Q: What does HSE06+SOC give for conduction electrons in monoclinic Ba2MgO3 (space group C2/c)?
A: The thermopower at 300 K for a doping level of 1e+18 cm⁻³ is -614 uV/K, the thermopower at 300 K for a doping level of 1e+19 cm⁻³ is -416 uV/K, the thermopower at 300 K for a doping level of 1e+20 cm⁻³ is -223 uV/K and the thermopower at 300 K for a doping level of 1e+21 cm⁻³ is -62 uV/K.

Task: estimate the r²SCAN+SOC result for holes in diamond cubic Si (space group Fd-3m) (remark: The undoped crystal's own electrons and holes change the coefficient by 10 μV/K or more up to 10¹⁹ per cm³ at 900 K, and the second set's often at heavier doping and lower temperature too. Those values hang on the gap, and on giving electrons and holes the same relaxation time. r2SCAN usually makes a gap too narrow. HSE06 gives these bands a gap of 1.13 eV).
Answer: thermopower at 300 K for a doping level of 1e+18 cm⁻³ 505 uV/K, thermopower at 300 K for a doping level of 1e+19 cm⁻³ 311 uV/K, thermopower at 300 K for a doping level of 1e+20 cm⁻³ 137 uV/K and thermopower at 300 K for a doping level of 1e+21 cm⁻³ 35 uV/K